First-principles data

trigonal Te$_2$V (space group P$\bar{3}$m1, #164) by rev-vdW-DF2 → near-Fermi-level density of states (DOS, window half-width ≈ 0.4 eV) 0.849 states/eV per atom, spin polarization near the Fermi level 21.20 %, largest local magnetic moment (spin contribution) 0.785 Bohr magnetons